Calculated properties

With LAK on r²SCAN geometries, we obtain for a Ga atom (neighbours O at 1.77, 1.80 and 1.83 Å; nearest metal Ga at 3.09 Å; 1.73 Å from the defect) at an O vacancy (charge +1; the missing O was bonded to 2 Ga and 1 Zn; nearest metals Ga at 1.7 Å, Ga at 1.7 Å, Zn at 2.1 Å, Zn at 3.6 Å and Zn at 3.8 Å) in amorphous Ga-Zn oxide (Ga:Zn = 2:1) (remark: a learned potential made the glass; this form is never the stable one in HSE06) a s-orbital spin population in the atom's PAW sphere of 0.016 electrons, an atomic p spin population (PAW sphere) of 0.040 electrons and a d component of the site-projected spin magnetisation (PAW sphere) of 0.013 electrons. Calculations on an In atom (neighbours O at 2.05, 2.13 and 2.16 Å; nearest metal Zn at 3.02 Å; 2.11 Å from the defect) with the most spin in its sphere at an O vacancy (charge +1; the missing O was bonded to 2 In and 1 Zn; nearest metals In at 2.1 Å, Zn at 2.4 Å, Zn at 2.8 Å, Zn at 3.7 Å and Ga at 4.0 Å) in low-density a-InGaZnO₄ model with ρ = 4.75 g·cm⁻³ with DFT-r2SCAN (remark: a learned potential made the glass; this form is never the stable one in HSE06) yield a s-orbital spin population in the atom's PAW sphere of 0.219 electrons, an atomic p spin population (PAW sphere) of 0.099 electrons and a d component of the site-projected spin magnetisation (PAW sphere) of -0.006 electrons. With LAK on r²SCAN geometries, we obtain for a Ga atom (neighbours O at 1.85, 1.89 and 1.95 Å; H at 1.67 Å; nearest metal Ga at 2.95 Å; 1.52 Å from the defect) at an O vacancy holding one H (charge 0; as H on metal; the missing O was bonded to 3 Ga; nearest metals Ga at 1.5 Å, Ga at 1.7 Å, Ga at 2.7 Å, Ga at 2.8 Å and Ga at 3.4 Å) in am-Ga₂O₃ (remark: a learned potential made the glass; this form is never the stable one in HSE06) a s-orbital spin population in the atom's PAW sphere of 0.000 electrons, an atomic p spin population (PAW sphere) of 0.019 electrons and a d component of the site-projected spin magnetisation (PAW sphere) of 0.018 electrons. With DFT-r2SCAN, we obtain for an In atom (neighbours O at 2.08, 2.21, 2.23, 2.24, 2.25 and 2.25 Å; nearest metal Zn at 3.08 Å; 5.99 Å from the defect) at an O vacancy holding one H (charge 0; as H on metal; the missing O was bonded to 1 In, 1 Ga and 2 Zn; nearest metals Ga at 1.9 Å, Zn at 2.0 Å, Zn at 2.3 Å, In at 2.8 Å and Ga at 3.6 Å) in non-crystalline In–Ga–Zn oxide with [In]:[Ga]:[Zn] = 1:3:6 (remark: a learned potential made the glass; it may ionize in a larger cell; this form is never the stable one in HSE06) a s-orbital spin population in the atom's PAW sphere of 0.002 electrons, an atomic p spin population (PAW sphere) of 0.000 electrons and a d component of the site-projected spin magnetisation (PAW sphere) of 0.000 electrons. Calculations on a Ga atom (neighbours O at 1.80, 1.83, 1.88 and 1.93 Å; nearest metal Zn at 2.85 Å; 6.35 Å from the defect) at an O vacancy holding one H (charge 0; as H on metal; the missing O was bonded to 1 Ga and 3 Zn; nearest metals Ga at 1.7 Å, Zn at 2.0 Å, Zn at 2.8 Å, Zn at 3.1 Å and Ga at 3.5 Å) in amorphous Ga-Zn-O with Ga:Zn = 1:2 with LAK on r²SCAN geometries (remark: a learned potential made the glass; the structure isn't a minimum in HSE06; it may ionize in a larger cell; this form is never the stable one in HSE06) yield a s-orbital spin population in the atom's PAW sphere of 0.003 electrons, an atomic p spin population (PAW sphere) of 0.000 electrons and a d component of the site-projected spin magnetisation (PAW sphere) of 0.001 electrons. With DFT-r2SCAN, we obtain for an In atom (neighbours O at 2.10, 2.19, 2.20 and 2.51 Å; nearest metal Zn at 2.97 Å; 2.39 Å from the defect) with the most spin in its sphere at an O vacancy holding one H (charge 0; as H on metal; the missing O was bonded to 1 In and 2 Ga; nearest metals Ga at 1.8 Å, Ga at 2.0 Å, In at 2.4 Å, Zn at 3.3 Å and In at 3.6 Å) in non-crystalline In–Ga–Zn oxide with [In]:[Ga]:[Zn] = 1:3:2 (remark: a learned potential made the glass; this form is never the stable one in HSE06) a s-orbital spin population in the atom's PAW sphere of 0.198 electrons, an atomic p spin population (PAW sphere) of 0.076 electrons and a d component of the site-projected spin magnetisation (PAW sphere) of 0.005 electrons. Calculations on a Ga atom (neighbours O at 1.85, 1.85, 1.86 and 1.87 Å; nearest metal Ga at 3.06 Å; 4.67 Å from the defect) at an O vacancy with one H 2.3 Å away (charge 0; as H on metal; the missing O was bonded to 3 Ga; the metals nearest to the vacant site are Ga at 1.8 Å, Ga at 2.0 Å, Ga at 2.2 Å, Ga at 3.1 Å and Zn at 3.4 Å) in amorphous Ga-Zn oxide (Ga:Zn = 5:1) with LAK on r²SCAN geometries (remark: a learned potential made the glass; this form is never the stable one in HSE06) yield a s-orbital spin population in the atom's PAW sphere of 0.003 electrons, an atomic p spin population (PAW sphere) of 0.002 electrons and a d component of the site-projected spin magnetisation (PAW sphere) of 0.001 electrons. With HSE06 on r²SCAN geometries, we obtain for an O atom (neighbours Ga at 1.89 Å (which has 4 O), Ga at 2.00 Å (5 O), Ga at 2.01 Å (4 O), In at 2.43 Å (6 O); 2.69 Å from the defect) at an O vacancy holding one H (charge 0; as H on metal; the missing O was bonded to 2 Ga; nearest metals Ga at 1.7 Å, Ga at 2.1 Å, Ga at 2.7 Å, Zn at 2.8 Å and Zn at 3.1 Å) in non-crystalline In–Ga–Zn oxide with [In]:[Ga]:[Zn] = 1:4:1 (remark: a learned potential made the glass; it may ionize in a larger cell; this form is never the stable one in HSE06) a s-orbital spin population in the atom's PAW sphere of 0.009 electrons and an atomic p spin population (PAW sphere) of 0.035 electrons.